PbTiSe$_{3}$ [P-1, No. 2] was studied in PET-MAD-S 1.6 (machine-learned potential), where its Debye temperature Θ$_{D}$ from the average sound velocity equals 166.4 K. Within SevenNet-0 (machine-learned potential), In$_{3}$PAsSb [Cm, No. 8] is found to have a Debye temperature Θ$_{D}$ from the average sound velocity of 175.8 K. Within DFT (PBEsol), Au$_{3}$Cu$_{5}$ [Cmmm, No. 65] is found to have a Debye temperature Θ$_{D}$ from the average sound velocity of 261.4 K. MgP$_{4}$O$_{8}$ [P-1, No. 2] was studied in DFT (PBEsol), where its Debye temperature Θ$_{D}$ from the average sound velocity equals 431.8 K.